Simulation summary

At the r2SCAN + transition-state theory with r2SCAN vibrations level, niobium disilicide (NbSi2) [P6222, hexagonal] (0.2 atomic percent excess silicon) (remark: this method missed its lab check on diffusion in compounds; a lower path may exist) shows an Ea(Nb, ∥ c, 300 °C) for net transport, non-tracer of 3.98 eV, a log10 of the mass-transport (non-tracer) diffusion coefficient of Nb along the c axis in cm²/s at 100 °C of -57.5, a log10 of the mass-transport (non-tracer) diffusion coefficient of Nb along the c axis in cm²/s at 300 °C of -38.6, a log10 of the mass-transport (non-tracer) diffusion coefficient of Nb along the c axis in cm²/s at 400 °C of -33.4, a pre-exponential factor of the net-transport (non-tracer) diffusion coefficient of Nb along the c axis of 0.0002 cm²/s and a ΔV* for Nb diffusion ∥ c (net transport, not tracer) of 1.13 atomic volumes. According to PBEsol + transition-state theory with r2SCAN vibrations, niobium trialuminide (Al3Nb) [I4/mmm, tetragonal] (stoichiometric composition, Strukturbericht D0_22) (remark: the same calculation in r2SCAN missed its lab check on diffusion in compounds; leaves out a mechanism that could be faster; a lower path may exist) has an Ea(Nb, ⊥ c, 300 °C) for net transport, non-tracer of 4.70 eV, a log10 D of Nb (D in cm²/s, net transport, not tracer) at 100 °C, perpendicular to the c axis of -63.7, a log10 D of Nb (D in cm²/s, net transport, not tracer) at 300 °C, perpendicular to the c axis of -41.6 and a log10 D of Nb (D in cm²/s, net transport, not tracer) at 400 °C, perpendicular to the c axis of -35.4.